Computed values

[BEEF-vdW] tetragonal Ni12In2AlGa (I4/mmm): net spin moment = 0.17 Bohr magnetons per atom